DFT results

According to GGA-PBEsol, a (001) slab of orthorhombic Ti₃MoPt [No. 63] (film thickness 6.6 Å) has an electron work function of 4.47 eV.

At the r²SCAN level, a (10-10) film of YRhZn (about 12 Å thick (on the ordered crystal's own axes)) shows an electron work function of 3.05 eV.

According to mBEEF, a thin (10-11)-oriented layer of RhPt (thickness ≈ 9 Å, indexed as {533} in the underlying cubic cell) has an electron work function of 5.45 eV.

According to GGA-PBEsol, a (110) slab of tetragonal YScAgCu [No. 99] (film thickness 7.2 Å) has an electron work function of 3.38 eV.

At the HISS+SOC level, the (100) surface of BaZn2AlGe [I4mm] (8.9 Å film) shows an electron work function of 3.41 eV.

According to HSEsol, a (11-20) slab of trigonal LaAu₂ZnGa₂ [No. 164] (film thickness 6.6 Å) has an electron work function of 4.04 eV.

According to GGA-PBEsol, a (100) slab of tetragonal Ca₂Pd₃ [No. 127] (film thickness 10.5 Å) has an electron work function of 3.15 eV.

According to HISS, a (010) slab of orthorhombic MoPt₂SiGe₂ [No. 26] (film thickness 9.3 Å) has an electron work function of 4.32 eV.

According to r²SCAN, a (101) slab of tetragonal YMn₂Ga₄ [No. 139] (film thickness 12.1 Å) has an electron work function of 4.55 eV.

At the HSE level, a thin (11-20)-oriented layer of ScPdSi (thickness ≈ 11 Å, indices referred to the ordered cell, Ni substituted for the outermost Pd) shows an electron work function of 4.17 eV.

According to BEEF-vdW, a (10-10) slab of trigonal Ca₂MgAg₃ [No. 164] (film thickness 13.0 Å) has an electron work function of 3.46 eV.

At the HSE level, the (110) surface of V2Mo [I4/mmm] (6.4 Å film) shows an electron work function of 4.91 eV.